Computed values

With r2SCAN+rVV10, we obtain for the reaction In-O + NH3 → In-NH2 + H-O of one molecule with one In-O bond in amorphous InGaZnO4 (at one 2.19 Å bond picked as typical, with the attacked In bonded to 6 O, and the leaving O to 4 In at angles of 108°, 112° and 139° to the bond, with the molecule beside it, before it reacts) (remark: a learned potential made the glass) a Bader charge on the attacked In atom of 1.98 e, a Bader charge of the leaving oxygen of -1.27 e, a Bader charge on the N atom of the molecule of -1.31 e and a partial charge (Bader) on the transferred H of 0.47 e.